trigonal Eu$_3$Ir$_2$H$_{12}$ (P$\bar{3}$m1) was studied in r²SCAN, where its electron mass (in the ab plane) equals 0.87 m_e and its electron mass (along c) equals 1.6 m_e. Within r²SCAN, rhombohedral Cs$_2$Ce(BO$_3$)$_2$ (R$\bar{3}$m) is found to have an energy above hull of 27 meV/atom, a cohesive energy of 5.91 eV/atom and a density of 4.70 g/cm³.